Calculated properties

PdTa$_2$ (Fmmm) by r²SCAN -> D$_{calc}$ 15.48 g/cm³, energy relative to competing phases 36 meV atom⁻¹, cohesion energy 6.90 eV per atom, density of states at the Fermi level 0.74 per eV per atom
Mg3ZnS4 (P-43m) by r²SCAN -> κ$_L$ along a at room temperature (BTE, r2SCAN) 17.71 W/m·K, r2SCAN lattice thermal conductivity κ$_L$ in the b direction at room temperature from the phonon Boltzmann equation 17.71 W/m·K, phonon thermal conductivity along the c axis at room temperature from r2SCAN Boltzmann transport calculations 17.71 W/m·K, r2SCAN BTE mean free path Λ$_{50}$ at 50% thermal conductivity accumulation at room temperature 70.6 nm, κ$_L$ (avg., isotopically pure, 300 K, r2SCAN-BTE) 18.65 W/m·K, four-phonon (4ph) share of scattering among the phonons responsible for heat transport at room temperature from the Peierls–Boltzmann equation in r2SCAN 9.1 %
TaYB$_4$ (P6/mmm) by r²SCAN -> ratio of the second-largest to the largest principal plasma energy 1, solar absorptance α$_s$ (flat surface) 45 %, T$_{vis}$ (daylight, 10 nm thick film) 23 %, localized surface plasmon resonance quality factor −ε$_1$/ε$_2$ at 633 nm 0.00, reflectance (633 nm) 54 %, absolute reflectance anisotropy between polarizations at 633 nm 1 points
Ti$_2$Sm$_3$NaSb$_2$O$_{14}$ (P2/c) by r²SCAN -> compression modulus 171 GPa
Hf5Te4 (I4/m), (210) surface by r²SCAN -> E$_{surf}$ 0.69 J/m²
ZrMgN$_2$ (I4$_1$/amd) by r²SCAN -> computed bandgap 1.00 eV
Zr5CdPb3 (P63/mcm) by r²SCAN -> ΔH$_f$ -0.35 eV per atom
MgSb4Te7 (P-3m1) by phonons at Γ and the response to a field (r2SCAN+rVV10) -> ε$_{static}$ as supplied to AMSET 102.8, effective polar-mode energy E$_{po}$ 18 meV
Ti$_2$ScN$_3$ (P$\bar{3}$m1) by linear response in r2SCAN -> λ$_e$-ph 0.58
Ga$_2$Mn$_3$O$_8$ (C2/m) by r2SCAN+U -> shear elastic modulus 72 GPa, elastic modulus 190 GPa
V$_3$Si$_2$O$_8$ (Cmce) by r2SCAN+U+rVV10 -> V/N 10.0 A^3/atom
AcIr2Ge2 (P4/nmm) by r²SCAN -> D$_{calc}$ 12.90 g/cm³, energy relative to competing phases -48 meV atom⁻¹, cohesion energy 5.91 eV per atom, density of states at the Fermi level 0.54 per eV per atom
Fe$_2$SrOS$_2$ (Pmmn) by r²SCAN -> compression modulus 60 GPa
CsCl-type GaRu by r²SCAN -> net magnetization 0.00 Bohr magnetons per atom
D03 WTa$_3$, (110) surface plane by r²SCAN -> E$_{surf}$ 2.79 J/m²
ordered CdTe$_{0.5}$S$_{0.5}$ (R3m) by strained cells' stresses (r2SCAN+rVV10) -> longitudinal modulus used as AMSET input 69 GPa